Relaxed structures from a DFT study of interstitial B near the interface of amorphous Al2O3 on amorphous InGa3Zn2O8

They can include metastable forms and reference structures, such as a clean host or a free molecule. Learned potentials proposed many of the starting structures, and made any amorphous part.

A periodic cell (Al52BGa30In10O158Zn20, charge +3), relaxed in HSE06:
271
Lattice="11 0 0 0 11 0 0 0 25.3497" pbc="T T T"
O 7.921 9.256 0.081
O 0.217 9.863 0.204
In 2.702 3.93 0.495
Zn 7.503 0.113 0.644
Zn 3.56 0.712 0.68
Ga 9.548 8.957 0.915
Ga 5.693 5.19 0.967
O 6.205 7.05 0.996
Ga 3.265 7.362 1.012
O 3.854 5.578 1.074
O 1.444 7.655 1.125
O 5.731 3.201 1.177
In 0.102 6.047 1.285
O 3.217 10.079 1.621
O 2.961 2.307 1.703
O 8.899 3.695 1.713
O 0.2 0.925 1.78
Zn 1.346 10.177 1.864
Zn 10.669 2.849 2.008
O 6.258 0.367 2.122
O 8.911 10.439 2.109
O 9.91 7.605 2.219
O 0.752 4.422 2.43
Ga 6.003 2.095 2.588
O 4.077 7.849 2.617
O 6.12 5.332 2.858
Ga 5.819 7.223 2.958
Ga 10.133 0.259 3.254
Zn 7.955 4.329 3.253
Ga 3.813 9.839 3.347
O 7.326 8.111 3.412
Ga 2.815 2.033 3.499
In 7.205 10.136 3.535
O 0.344 9.805 3.561
O 7.302 2.538 3.803
O 1.103 6.725 3.844
Ga 10.847 8.025 3.785
O 4.645 2.495 3.874
O 2.728 0.305 3.953
Zn 4.825 4.562 4.015
Ga 1.309 4.829 4.142
O 10.067 1.898 4.158
Zn 3.004 7.096 4.252
O 5.334 9.909 4.361
O 1.77 2.938 4.65
Zn 8.359 7.109 4.57
O 3.14 5.167 4.688
O 8.548 5.294 4.754
O 8.742 10.795 4.84
O 2.949 8.914 4.911
O 5.097 7.224 4.985
Ga 8.348 1.686 5.078
Zn 1.592 10.307 5.094
O 9.893 7.992 5.4
Ga 5.429 2.404 5.597
O 5.881 4.188 5.712
Zn 10.774 2.869 5.811
O 0.556 4.694 5.864
Ga 4.606 8.86 5.865
O 6.691 1.143 5.981
Zn 4.815 5.946 6.36
O 8.835 2.797 6.512
In 2.457 3.832 6.586
In 7.735 4.801 6.626
Zn 10.77 6.255 6.713
In 9.232 9.675 6.661
O 0.536 10.238 6.653
O 4.016 2.375 6.77
O 4.55 10.441 6.925
O 7.182 9.218 7.122
Ga 6.322 10.82 7.255
O 1.389 7.045 7.428
O 0.973 2.424 7.471
O 9.215 5.799 7.63
O 6.273 6.098 7.637
O 3.69 5.089 7.722
O 4.231 8.068 7.717
Zn 1.481 0.539 7.818
Ga 0.896 8.715 7.781
O 8.989 0.232 8.127
O 10.132 8.707 8.354
Ga 4.493 1.911 8.477
In 8.097 2.131 8.469
O 6.178 1.129 8.624
Ga 3.886 9.81 8.609
O 7.134 3.986 8.726
Zn 2.945 6.717 8.688
In 6.201 7.872 8.754
O 2.041 9.609 8.836
O 3.21 0.731 8.924
Ga 5.397 4.856 8.874
Ga 0.39 2.736 9.238
Zn 8.883 5.07 9.357
O 9.645 3.192 9.536
O 5.485 9.696 9.596
O 4.555 3.3 9.672
O 0.296 0.888 9.759
O 1.645 3.958 9.819
Ga 9.492 7.874 9.836
O 4.856 6.305 9.947
Ga 9.635 10.963 9.857
O 7.768 7.332 9.976
Zn 1.994 0.107 10.406
Zn 6.295 0.217 10.548
O 10.063 6.255 10.465
O 8.218 1.008 10.573
O 2.127 6.96 10.594
Ga 3.119 3.356 10.826
O 9.821 9.441 10.928
In 0.799 5.434 11.155
O 2.999 9.808 11.347
O 2.473 1.793 11.572
In 9.138 2.586 11.685
Zn 7.842 6.336 11.742
Ga 4.442 6.369 11.752
Ga 2.21 8.294 11.897
O 10.967 3.571 11.953
O 3.552 4.684 12.039
O 5.345 1.002 12.064
O 8.165 4.443 12.124
O 6.069 6.902 12.424
Zn 3.712 0.126 12.572
O 10.32 1.143 12.843
Ga 9.857 9.063 12.776
Ga 1.113 1.574 12.854
O 3.481 7.45 12.986
O 8.484 7.842 12.97
O 0.639 8.324 12.983
O 0.687 5.636 13.268
Ga 6.18 1.858 13.419
O 1.987 0.085 13.542
Ga 6.722 8.24 13.544
O 8.029 2.126 13.634
O 5.97 3.663 13.7
Al 0.046 4.073 13.658
Al 7.8 4.089 13.827
Zn 4.095 4.156 13.782
O 6.534 10.024 13.812
O 1.274 2.897 14.096
Al 0.736 7.046 14.25
O 9.695 10.042 14.333
Ga 9.441 0.969 14.572
O 9.551 4.095 14.594
O 7.484 5.579 14.826
Al 3.733 7.488 14.822
O 5.517 1.359 15.131
O 4.201 5.704 15.053
O 5.776 7.604 15.114
O 3.353 9.288 15.099
Al 1.989 10.467 15.17
O 2.087 6.789 15.3
O 10.333 7.273 15.255
Al 6.478 10.844 15.336
O 3.285 3.437 15.534
Al 5.87 5.78 15.652
Al 8.798 6.467 15.7
Al 9.933 8.989 15.767
O 8.088 0.363 15.915
O 10.539 1.937 15.887
Al 1.444 2.534 15.862
Al 2.567 5.136 15.929
O 2.249 0.961 16.06
O 8.302 8.2 16.079
O 0.624 9.648 16.051
Al 4.795 2.695 16.172
O 0.858 4.302 16.2
Al 9.878 3.602 16.392
O 5.83 4.117 16.524
O 5.753 9.808 16.549
Al 6.618 8.21 16.718
Al 4.078 9.356 16.728
O 8.17 2.898 16.927
O 9.057 5.216 16.966
O 4.09 7.654 17.04
O 6.734 6.363 17.202
Al 7.378 4.427 17.355
Al 8.062 1.242 17.46
O 4.328 1.907 17.648
O 2.899 10.175 17.629
O 2.683 5.33 17.684
O 1.603 2.547 17.842
Al 1.123 9.61 17.787
Al 2.698 1.006 17.9
Al 1.21 4.363 18.231
Al 2.926 7.012 18.179
O 6.616 0.67 18.332
O 10.372 3.495 18.264
O 1.447 7.962 18.317
O 10.278 9.127 18.27
O 6.947 8.543 18.444
O 9.448 0.867 18.498
O 0.976 0.217 18.6
Al 0.012 1.838 18.596
O 0.196 5.758 18.727
Al 7.319 6.849 18.916
Al 9.539 5.061 18.982
Al 10.776 7.468 18.985
O 7.59 4.722 19.106
Al 5.154 1.565 19.174
O 9.046 6.845 19.179
Al 6.472 10.078 19.29
Al 9.556 10.33 19.385
O 3.389 0.921 19.691
O 4.852 9.335 19.688
O 3.502 6.883 19.834
O 1.894 4.292 20.149
O 6.039 6.438 20.079
O 5.907 2.904 20.152
O 8.018 10.135 20.21
O 0.576 1.91 20.31
Al 1.208 0.172 20.444
Al 6.196 4.689 20.474
O 5.683 0.432 20.584
O 2.28 9.706 20.647
Al 5.058 7.843 20.671
Al 3.947 10.513 20.697
O 9.86 4.661 20.762
Al 3.031 5.505 20.796
O 0.131 7.559 20.781
O 10.602 10.425 20.772
Al 1.438 3.013 21.307
Al 6.534 1.72 21.457
O 4.471 4.719 21.477
Al 2.008 8.125 21.483
Al 0.246 5.537 21.587
O 8.253 2.118 21.676
O 6.386 8.548 21.708
Al 8.775 3.821 21.846
O 1.874 6.302 21.872
Al 7.658 9.664 21.881
O 7.277 4.804 21.957
O 3.786 8.088 21.98
O 1.21 0.427 22.267
O 2.851 2.458 22.259
Al 10.322 7.96 22.286
O 0.598 3.995 22.527
O 9.24 9.263 22.563
Al 10.719 10.484 22.566
O 4.016 10.901 22.562
Al 4.265 3.422 22.663
O 7.12 0.148 22.846
O 5.753 2.483 22.849
O 10.099 6.327 22.868
O 0.801 8.787 22.967
Al 2.624 0.879 23.111
Al 8.56 1.533 23.406
Al 6.889 5.695 23.434
O 9.226 3.38 23.533
Al 4.399 8.006 23.587
Al 5.476 10.803 23.61
O 10.018 0.582 23.809
O 5.571 6.726 23.814
O 8.097 6.837 24.105
Al 10.981 4.043 24.209
B 9.523 6.517 24.258
O 5.526 9.188 24.31
O 4.185 3.567 24.404
O 2.961 8.052 24.617
O 2.026 0.822 24.74
Al 5.774 2.624 24.767
O 6.794 4.486 24.767
Al 1.079 8.38 24.807
O 5.136 0.927 24.909
O 7.643 1.893 24.93
O 10.31 7.583 24.878
Al 6.783 7.97 24.934
O 1.232 5.043 25.03
O 9.716 5.282 25.035
Al 0.28 0.883 25.256
O 10.997 2.655 25.282
Ga 8.452 3.717 25.323

A periodic cell (Al52BGa30In10O158Zn20, charge +2, net moment 1 μB), relaxed in HSE06:
271
Lattice="11 0 0 0 11 0 0 0 25.3497" pbc="T T T"
O 7.853 9.262 0.202
In 2.466 3.868 0.26
O 0.318 9.937 0.272
Zn 7.306 0.086 0.696
Zn 3.563 0.722 0.686
O 5.608 7.073 0.662
Ga 5.802 5.222 0.991
Ga 3.55 7.256 0.97
Ga 9.584 9.124 0.951
O 5.836 3.174 1.105
O 9.181 3.783 1.198
O 3.753 5.312 1.226
O 1.62 7.793 1.223
B 8.975 5.065 1.533
In 0.207 6.31 1.513
O 0.085 1.118 1.591
Zn 0.029 2.99 1.618
O 7.918 5.789 1.559
O 2.918 2.373 1.694
O 3.302 10.197 1.785
Zn 1.472 9.743 1.853
O 8.893 10.546 2.14
O 6.17 0.359 2.241
O 0.824 4.486 2.448
O 9.888 7.896 2.437
Ga 5.994 2.121 2.589
O 3.938 7.796 2.729
O 5.778 5.451 2.947
Ga 10.216 0.431 3.096
Zn 4.013 4.633 3.122
O 7.115 8.123 3.139
Zn 8.493 6.878 3.426
Ga 5.559 7.29 3.44
Ga 2.774 2.081 3.495
Ga 3.829 9.949 3.499
O 0.416 9.979 3.549
O 7.435 2.598 3.61
In 7.2 10.105 3.599
O 4.616 2.703 3.78
O 0.903 6.778 3.821
Zn 7.145 4.46 3.953
Ga 10.831 8.26 4.032
O 2.898 0.448 4.185
Ga 1.187 4.841 4.209
O 10.075 1.833 4.275
Zn 2.777 7.19 4.301
O 5.345 9.776 4.482
O 3.019 5.263 4.629
O 1.742 2.985 4.677
O 8.485 5.539 4.725
O 8.601 10.798 4.943
Ga 8.305 1.706 5.045
O 2.853 8.986 4.979
O 4.969 7.261 5.195
Zn 1.579 10.507 5.151
Ga 5.321 2.579 5.537
O 9.999 8.102 5.617
O 6.06 4.247 5.677
O 6.538 1.236 5.796
Zn 10.689 2.876 5.885
O 0.455 4.737 5.911
Ga 4.459 8.874 6.036
Zn 4.815 5.73 6.263
O 8.739 2.878 6.474
In 2.347 3.883 6.66
In 7.809 5.038 6.709
Zn 10.719 6.424 6.657
In 9.147 9.713 6.719
O 0.523 10.353 6.684
O 3.987 2.51 6.767
O 4.447 10.521 6.977
Ga 6.233 10.933 7.113
O 7.094 9.329 7.191
O 1.378 7.151 7.408
O 0.92 2.478 7.515
O 6.211 6.166 7.634
O 3.637 5.14 7.702
O 9.308 5.859 7.764
O 4.168 8.167 7.84
Ga 0.859 8.813 7.78
Zn 1.465 0.598 7.877
O 9.016 0.333 8.117
O 6.173 1.204 8.527
Ga 4.491 1.984 8.461
In 8.083 2.207 8.46
O 10.119 8.844 8.453
Zn 2.908 6.775 8.684
Ga 3.858 9.908 8.719
O 7.151 4.083 8.775
In 6.169 7.952 8.783
Ga 5.412 4.931 8.908
O 1.996 9.717 8.854
O 3.201 0.836 8.97
Ga 0.372 2.775 9.306
Zn 8.87 5.096 9.467
O 9.627 3.224 9.563
O 4.557 3.368 9.659
O 5.456 9.759 9.678
O 0.278 0.934 9.809
O 1.646 4 9.828
Ga 9.629 10.972 9.842
Ga 9.48 7.925 9.89
O 4.839 6.359 9.963
O 7.751 7.381 9.976
Zn 1.968 0.147 10.449
Zn 6.328 0.253 10.543
O 8.203 1.027 10.558
O 10.021 6.311 10.571
O 2.068 6.998 10.576
Ga 3.123 3.384 10.829
O 9.805 9.49 10.985
In 0.783 5.464 11.183
O 3.003 9.816 11.32
O 2.483 1.82 11.577
In 9.153 2.561 11.707
Ga 4.486 6.382 11.778
Zn 7.902 6.354 11.772
Ga 2.217 8.303 11.901
O 5.347 1.029 12.046
O 10.984 3.565 11.952
O 3.573 4.704 12.039
O 8.197 4.439 12.11
O 6.116 6.903 12.424
Zn 3.749 0.107 12.562
O 10.339 1.11 12.847
Ga 9.884 9.089 12.83
Ga 1.13 1.553 12.859
O 3.511 7.469 12.97
O 8.518 7.856 12.986
O 0.659 8.322 13.001
O 0.674 5.632 13.289
Ga 6.204 1.85 13.409
O 2.018 0.062 13.52
Ga 6.758 8.247 13.549
O 8.049 2.098 13.617
O 6.011 3.658 13.668
Al 0.069 4.051 13.67
Zn 4.139 4.136 13.765
Al 7.833 4.082 13.815
O 6.554 10.036 13.78
O 1.295 2.869 14.09
Al 0.739 7.046 14.275
O 9.742 10.024 14.408
Ga 9.467 0.937 14.591
O 9.567 4.022 14.58
O 7.527 5.583 14.791
Al 3.768 7.48 14.824
O 4.242 5.693 15.015
O 5.539 1.35 15.111
O 5.811 7.599 15.094
O 3.397 9.285 15.075
Al 2.03 10.451 15.155
O 2.123 6.768 15.268
O 10.358 7.261 15.308
Al 6.499 10.834 15.318
O 3.325 3.417 15.496
Al 5.912 5.771 15.623
Al 8.804 6.472 15.73
O 8.099 0.347 15.906
O 10.571 1.889 15.893
Al 1.473 2.497 15.858
Al 2.594 5.109 15.88
Al 9.982 8.975 15.886
O 2.309 0.94 16.039
O 0.697 9.629 16.044
O 8.316 8.203 16.08
Al 4.826 2.683 16.16
O 0.889 4.26 16.163
Al 9.897 3.556 16.39
O 5.871 4.104 16.48
O 5.78 9.793 16.519
Al 6.639 8.2 16.717
Al 4.112 9.347 16.711
O 8.183 2.841 16.926
O 9.072 5.162 16.927
O 4.123 7.636 16.981
O 6.78 6.35 17.165
Al 7.411 4.385 17.332
Al 8.076 1.188 17.469
O 4.385 1.897 17.636
O 2.729 5.299 17.617
O 2.941 10.161 17.621
O 1.625 2.494 17.814
Al 1.186 9.58 17.782
Al 2.752 0.983 17.905
Al 2.97 6.971 18.129
O 10.383 3.433 18.241
Al 1.27 4.325 18.201
O 1.497 7.921 18.249
O 10.296 9.072 18.163
O 6.646 0.587 18.334
O 6.962 8.517 18.44
O 9.452 0.782 18.506
O 0.981 0.169 18.609
Al 0.02 1.777 18.567
O 0.218 5.7 18.622
Al 7.362 6.82 18.898
Al 9.575 5.023 18.97
Al 10.853 7.404 18.984
O 7.623 4.692 19.067
O 9.091 6.815 19.119
Al 5.206 1.482 19.163
Al 6.493 10.029 19.352
Al 9.556 10.21 19.36
O 3.503 0.86 19.647
O 3.601 6.795 19.747
O 4.862 9.302 19.66
O 1.999 4.216 19.982
O 6.072 6.384 20.031
O 6.018 2.846 20.088
O 8.053 10 20.244
O 0.548 1.855 20.294
Al 6.226 4.644 20.41
Al 1.083 0.105 20.483
O 5.791 0.391 20.616
Al 5.023 7.768 20.612
O 2.199 9.689 20.591
O 9.87 4.682 20.749
Al 3.056 5.452 20.715
O 0.278 7.444 20.715
Al 3.88 10.399 20.669
O 10.53 10.284 20.796
Al 1.454 3.025 21.174
O 4.48 4.561 21.313
Al 6.572 1.757 21.413
Al 1.858 8.095 21.521
Al 0.238 5.77 21.557
O 6.379 8.399 21.653
O 8.279 2.113 21.89
Al 8.845 3.871 21.911
O 7.278 4.743 21.919
O 2.001 6.244 21.866
O 3.724 8.2 21.869
Al 7.728 9.395 21.876
O 2.822 2.361 22.137
O 1.131 0.306 22.289
O 0.722 4.045 22.365
O 4.016 10.876 22.506
Al 4.212 3.346 22.552
Al 10.768 10.078 22.579
O 9.233 8.944 22.728
O 5.699 2.39 22.828
O 7.181 10.888 22.887
Al 2.587 0.803 23.014
O 10.315 6.02 23.066
O 0.939 8.749 23.071
Al 8.496 1.053 23.346
Al 6.701 5.707 23.294
O 5.138 6.325 23.391
Al 4.311 7.823 23.448
Al 5.454 10.684 23.529
O 9.343 3.741 23.639
Al 9.464 7.414 23.626
O 10.052 0.393 23.811
Al 0.045 4.34 23.937
O 7.757 6.965 24.009
O 5.464 9.041 24.172
O 4.035 3.419 24.323
O 6.687 4.457 24.643
O 2.999 7.889 24.633
O 2.155 0.702 24.693
Al 5.603 2.562 24.699
O 7.692 1.727 24.822
Al 1.167 8.353 24.809
O 5.224 0.795 24.922
O 0.505 2.775 24.968
Ga 8.21 3.472 25.016
Al 6.694 8.053 25.004
Al 0.402 0.851 25.125
O 0.991 5.283 25.129
O 10.347 7.716 25.143

A periodic cell (Al52BGa30In10O158Zn20, charge +2, net moment 1 μB), relaxed in HSE06:
271
Lattice="11 0 0 0 11 0 0 0 25.3497" pbc="T T T"
O 7.844 9.257 0.231
In 2.466 3.898 0.266
O 0.313 9.94 0.277
Zn 7.314 0.098 0.68
Zn 3.571 0.748 0.676
O 5.59 7.099 0.67
Ga 5.87 5.253 1.009
Ga 3.55 7.258 0.981
Ga 9.572 9.095 0.991
O 5.85 3.197 1.109
O 9.161 3.81 1.218
O 3.76 5.324 1.24
O 1.614 7.788 1.239
O 7.815 5.771 1.415
B 8.899 5.107 1.503
In 0.152 6.32 1.51
O 0.084 1.144 1.585
Zn 0.006 3.021 1.604
O 2.917 2.39 1.687
Zn 1.495 9.759 1.823
O 3.319 10.218 1.778
O 6.189 0.374 2.234
O 8.903 10.546 2.159
O 0.795 4.513 2.455
O 9.898 7.883 2.465
Ga 6.014 2.137 2.583
O 3.972 7.82 2.738
O 5.792 5.461 2.971
Ga 10.233 0.447 3.084
Zn 4.03 4.629 3.112
O 7.197 8.094 3.259
Ga 5.6 7.294 3.437
Ga 2.784 2.078 3.481
Ga 3.841 9.938 3.489
O 0.46 10.016 3.542
O 7.438 2.615 3.627
In 7.209 10.117 3.585
O 4.622 2.703 3.768
Zn 7.18 4.497 3.945
O 0.957 6.788 3.874
Ga 10.928 8.29 3.98
Zn 8.585 7.135 4.08
O 2.933 0.453 4.191
Ga 1.2 4.843 4.207
O 10.072 1.827 4.282
Zn 2.833 7.173 4.32
O 5.358 9.771 4.474
O 3.039 5.233 4.639
O 1.741 2.972 4.662
O 8.536 5.445 4.829
O 2.86 8.988 4.98
O 8.588 10.799 4.966
Ga 8.303 1.703 5.05
O 4.974 7.254 5.195
Zn 1.612 10.53 5.159
Ga 5.324 2.576 5.521
O 9.856 8.062 5.453
O 6.065 4.237 5.678
O 6.535 1.232 5.796
Zn 10.697 2.859 5.876
O 0.468 4.711 5.915
Ga 4.465 8.87 6.03
Zn 4.827 5.713 6.256
O 8.75 2.836 6.507
In 2.362 3.858 6.641
O 0.498 10.299 6.65
Zn 10.725 6.36 6.696
In 9.15 9.709 6.71
O 3.995 2.493 6.762
In 7.803 4.957 6.77
O 4.448 10.511 6.975
Ga 6.233 10.922 7.097
O 7.093 9.316 7.183
O 1.387 7.129 7.356
O 0.927 2.447 7.511
O 6.211 6.144 7.647
O 3.64 5.123 7.699
O 9.304 5.842 7.795
O 4.159 8.159 7.84
Ga 0.873 8.782 7.768
Zn 1.429 0.562 7.882
O 9.033 0.294 8.149
O 10.116 8.738 8.369
O 6.174 1.179 8.528
Ga 4.493 1.966 8.455
In 8.085 2.168 8.479
Zn 2.915 6.753 8.674
Ga 3.855 9.902 8.717
O 7.147 4.053 8.79
In 6.162 7.939 8.78
O 1.982 9.72 8.831
Ga 5.399 4.916 8.91
O 3.204 0.819 8.968
Ga 0.379 2.766 9.297
Zn 8.87 5.067 9.501
O 9.631 3.201 9.566
O 4.554 3.35 9.657
O 5.449 9.742 9.681
O 0.284 0.928 9.814
O 1.645 3.995 9.824
Ga 9.476 7.898 9.851
Ga 9.628 10.983 9.882
O 4.829 6.346 9.965
O 7.743 7.384 9.976
Zn 1.982 0.159 10.454
Zn 6.314 0.237 10.545
O 8.193 1.025 10.575
O 10.014 6.304 10.582
O 2.048 6.999 10.551
Ga 3.121 3.378 10.827
O 9.825 9.465 10.949
In 0.781 5.458 11.182
O 3.001 9.808 11.307
O 2.482 1.818 11.578
In 9.155 2.566 11.714
Ga 4.488 6.375 11.78
Zn 7.9 6.362 11.768
Ga 2.212 8.295 11.884
O 5.339 1.019 12.047
O 10.982 3.569 11.955
O 3.568 4.7 12.036
O 8.19 4.441 12.097
O 6.113 6.904 12.423
Zn 3.752 0.082 12.572
O 10.339 1.103 12.833
Ga 9.887 9.079 12.806
Ga 1.131 1.544 12.859
O 3.502 7.465 12.96
O 8.511 7.864 12.975
O 0.656 8.315 12.987
O 0.684 5.628 13.288
Ga 6.2 1.848 13.404
O 2.016 0.052 13.518
Ga 6.754 8.251 13.547
O 8.047 2.097 13.611
O 6.008 3.657 13.655
Al 0.074 4.051 13.677
Zn 4.135 4.132 13.764
Al 7.828 4.087 13.806
O 6.544 10.039 13.776
O 1.297 2.862 14.086
Al 0.738 7.045 14.269
O 9.737 10.023 14.381
Ga 9.462 0.936 14.582
O 9.562 4.022 14.57
O 7.522 5.588 14.78
Al 3.764 7.481 14.819
O 4.239 5.695 15.007
O 5.538 1.353 15.109
O 5.805 7.602 15.088
O 3.393 9.284 15.071
Al 2.026 10.449 15.16
O 2.12 6.772 15.266
O 10.349 7.262 15.29
Al 6.494 10.836 15.317
O 3.323 3.419 15.493
Al 5.908 5.775 15.619
Al 8.796 6.474 15.727
O 8.099 0.342 15.901
O 10.565 1.89 15.88
Al 1.47 2.498 15.855
Al 2.589 5.111 15.876
Al 9.973 8.977 15.856
O 2.304 0.942 16.034
O 0.681 9.633 16.041
O 0.884 4.262 16.146
O 8.312 8.21 16.07
Al 4.822 2.685 16.16
Al 9.89 3.555 16.384
O 5.868 4.107 16.474
O 5.773 9.794 16.514
Al 6.635 8.204 16.714
Al 4.106 9.345 16.711
O 8.178 2.838 16.919
O 9.067 5.16 16.916
O 4.121 7.634 16.979
O 6.782 6.355 17.155
Al 7.409 4.383 17.328
Al 8.074 1.184 17.466
O 4.379 1.897 17.633
O 2.723 5.299 17.613
O 2.928 10.16 17.609
O 1.62 2.498 17.809
Al 1.171 9.58 17.783
Al 2.745 0.982 17.904
Al 2.966 6.972 18.128
O 10.378 3.434 18.234
Al 1.265 4.328 18.203
O 1.493 7.92 18.241
O 10.299 9.075 18.18
O 6.642 0.585 18.328
O 6.959 8.52 18.436
O 9.45 0.783 18.503
O 0.979 0.174 18.608
Al 0.015 1.78 18.568
O 0.212 5.703 18.614
Al 7.357 6.823 18.895
Al 9.571 5.025 18.97
Al 10.85 7.407 18.984
O 7.619 4.695 19.06
O 9.086 6.815 19.113
Al 5.203 1.481 19.161
Al 6.489 10.03 19.355
Al 9.553 10.214 19.366
O 3.5 0.857 19.643
O 3.593 6.799 19.747
O 4.855 9.304 19.655
O 1.991 4.223 19.982
O 6.063 6.387 20.021
O 6.013 2.849 20.081
O 8.05 10.005 20.245
O 0.542 1.86 20.294
Al 6.219 4.647 20.403
Al 1.079 0.108 20.485
O 5.79 0.395 20.613
Al 5.017 7.772 20.612
O 2.192 9.69 20.588
O 9.867 4.686 20.747
Al 3.05 5.458 20.718
O 0.276 7.444 20.713
Al 3.874 10.397 20.672
O 10.526 10.292 20.801
Al 1.444 3.032 21.175
O 4.475 4.567 21.311
Al 6.569 1.763 21.411
Al 1.852 8.1 21.525
Al 0.233 5.776 21.561
O 6.377 8.407 21.641
O 8.275 2.123 21.889
Al 8.839 3.882 21.913
O 7.274 4.754 21.904
O 1.998 6.25 21.871
O 3.72 8.211 21.871
Al 7.724 9.402 21.878
O 2.813 2.365 22.13
O 1.132 0.307 22.288
O 0.716 4.053 22.366
Al 4.201 3.349 22.546
O 4.014 10.885 22.506
Al 10.766 10.081 22.585
O 9.227 8.949 22.732
O 5.686 2.392 22.819
O 7.181 10.899 22.887
Al 2.584 0.81 23.015
O 10.307 6.028 23.065
O 0.933 8.75 23.075
Al 8.502 1.063 23.344
Al 6.688 5.706 23.286
O 5.133 6.344 23.393
Al 4.304 7.841 23.455
Al 5.454 10.708 23.533
O 9.335 3.752 23.641
Al 9.451 7.418 23.629
O 10.057 0.398 23.806
Al 0.038 4.344 23.94
O 7.743 6.967 24.002
O 5.465 9.06 24.168
O 4.017 3.43 24.315
O 6.662 4.416 24.595
O 2.993 7.902 24.644
O 2.151 0.709 24.694
Al 5.6 2.609 24.692
O 7.719 1.723 24.83
Al 1.159 8.354 24.817
O 5.231 0.828 24.919
O 0.497 2.786 24.965
Ga 8.208 3.479 25.025
Al 6.686 8.058 25.004
Al 0.398 0.86 25.124
O 0.975 5.294 25.134
O 10.337 7.719 25.147
